Simulation summary

When a nitrogen-for-oxygen substitution complexed with a sulfur-for-oxygen substitution in beta-Ga₂O₃ in C2/m (charge state +3, at the O site coordinated by 3 Ga at 1.84–1.94 Å) is calculated with r2SCAN (remark: such values missed their lab check, which had only other elements), the initial-state Ga 2p binding-energy shift from the perfect crystal (one atom 3.5 Å from the defect's centre) is 1.42 eV and the initial-state Ga 2p binding-energy shift from the perfect crystal (one atom 4.5 Å from the defect's centre) is 1.32 eV.
We ran r2SCAN on Mg on Ga's site next to interstitial Be in wurtzite GaN in P63mc (charge +1) (remark: such values missed their lab check, which had only other elements) and found that its initial-state Ga 2p binding-energy shift from the perfect crystal (one atom 4.7 Å from the defect's centre) is 0.74 eV.
When Te on P's site in zinc-blende GaP in F-43m (charge +1) is calculated with r2SCAN (remark: such values missed their lab check, which had only other elements; one k-point can split like atoms by about 0.3 eV), the initial-state Ga 2p binding-energy shift from the perfect crystal (mean over 4 atoms 2.6 Å from the defect's centre) is 0.52 eV and the initial-state P 2p binding-energy shift from the perfect crystal (mean over 11 atoms 3.9 Å from the defect's centre) is 0.33 eV.
We ran r2SCAN on an osmium-for-gallium substitution in cubic GaAs (charge state +1) (remark: such values missed their lab check, which had only other elements; one k-point can split like atoms by about 0.3 eV) and found that its initial-state Ga 2p binding-energy shift from the perfect crystal (mean over 12 atoms 4.0 Å from the defect's centre) is 0.21 eV.